DFT results

| Compound | Space group | System | Theory | Remark | Result |
|---|---|---|---|---|---|
| reactant complex (RC) for the ligand-exchange reaction RhF6 + TiCl4 → RhClF5 + TiCl3F in the gas phase | - | quartet | PW6B95-D3(BJ)//ωB97X-D3(BJ) | not checked against measurements | enthalpy change from the free reactants at 298 K -161.6 kJ/mol |
| titanium monosilicide (TiSi) | Pnma | Be diffusing by the vacancy mechanism, on Si's site, paired with a vacancy of Si, axes b < c < a | optB86b-vdW on r2SCAN geometries | the same calculation in r2SCAN missed its lab check | Q at fixed vacancy concentration 2.68 eV |
| InGaZnO4 | P2/m | Re on Ga's site, Ga and Zn ordered in rows, charge +2, spin 1, about Cs symmetry, nucleus: In with 6 O at 2.13 to 2.25 Å, 3.69 Å from the atom with the most spin, mean of 2 alike | HSE06 hybrid DFT | the sign means little, as η is near 1 | quadrupolar coupling constant C_Q of ¹¹⁵In 157 MHz; nuclear quadrupole coupling asymmetry η 0.95 |
| a shorted capacitor of wurtzite Al0.67Sc0.33N (0001) between Mo(110) electrodes | - | 8 cation planes thick, ordered alloy with zigzag chains of the rarer cation, bcc Mo strained to fit the film, abrupt single-domain model, with W in place of the metal of the electrode's first plane at its top interface, polarized away from the top interface, planes counted from the interface that the polarization points away from | r2SCAN+rVV10 | not checked against measurements | layer-resolved density of states at E_F for cation layer 7 0.011 per eV per cation; layer-resolved density of states at E_F for cation layer 8 0.054 per eV per cation |
| rhombohedral Bi2Te3 | R-3m | interstitial Ar | HSE06 hybrid DFT | a lower state may be missing; spin-orbit coupling matters here, and is left out; the carriers may be the host's own; a charge may not be stable; this method missed its lab check | ε(+2/0) − E_v 0.08 eV; E_c − ε(+2/0) 0.78 eV |
| an O vacancy near the interface of Al2SiO5 on GaN(0001) | - | 0.8 Å into the amorphous Al2SiO5 from interface 1, the Ga face, (0001), of GaN against Al2SiO5, at a site bonded to 2 Al + 1 Ga | TASK | one site in one model; a lower structure may be missing; the same calculation in HSE06 missed its lab check | defect effective U parameter centered on charge state +1 0.34 eV |
| periclase (magnesium oxide) | - | point defect Zr_Mg, charge +1, 1 unpaired electron | r2SCAN meta-GGA | - | off-centre shift of zirconium relative to the lattice site 0.00 Å |
| AlH(CH3)* on acac-precovered NiAl(110) (mixed Al–Ni termination, 2.4 acac ligands/nm²) | - | 1.64 nm² cell, acac: acetylacetonate | rev-vdW-DF2 | - | shortest interfacial Al–Ni bond, adsorbate Al to surface Ni 2.40 Å; nearest-neighbour distance from adsorbate Al to surface Al 2.79 Å; shortest interfacial H–Ni bond, adsorbate H to surface Ni 1.56 Å; d(Al–C) in the adsorbate 1.97 Å; d(C–H) in the adsorbate 1.10 Å; d(Al–H) in the adsorbate 1.88 Å |
| gas-phase dissociative ionization e⁻ + Hf(NMe2)2 → Hf(NMe2) + NMe2⁺ (rearranged) + 2 e⁻ | - | - | r2SCAN-D4//ωB97X-D3(BJ) | not checked against measurements | 0 K thermochemical threshold energy 9.68 eV |
| monoclinic ZrO2 | P21/c | Pd on Zr's site, charge -1, spin 1/2, about C1 symmetry, nucleus: Pd with 6 O at 1.97 to 2.25 Å, part of the defect and with the most spin | HSE06 hybrid DFT | - | atomic spin population (Voronoi partitioning) 0.665 electrons; l = 0 projected spin population in the atom's PAW sphere 0.002 electrons; integrated p spin density inside the atomic PAW sphere -0.001 electrons; d contribution to the site's PAW-sphere spin magnetisation 0.656 electrons |
| surface reaction CH3CH2OH* → CH2CH2OH* + H* over Ru(0001) in the presence of 2.5 adsorbed acac groups per nm² | - | 1.59 nm² cell, acac: acetylacetonate | RPBE//rev-vdW-DF2 | the clean surface's cell may differ in width | change in apparent activation energy relative to the clean surface, both measured from the gas phase 0.43 eV |
| amorphous mixed oxide of indium, gallium and zinc in the atomic proportions 2:3:1 | - | In atom (bonded to 5 O and 1 H; to 6 O without the defect; 2.23 Å from the defect) at an O vacancy holding one H (charge +1; as H on metal; the missing O was bonded to 2 In, 1 Ga and 1 Zn; nearest metals Ga at 2.1 Å, In at 2.2 Å, Zn at 2.3 Å, In at 2.9 Å and Ga at 3.5 Å) | HSE06 on r2SCAN geometries | such values missed their lab check, which had only other elements; a learned potential made the glass; the sign means little, as η is near 1 | ¹¹⁵In NMR quadrupolar coupling parameter C_Q -234 MHz |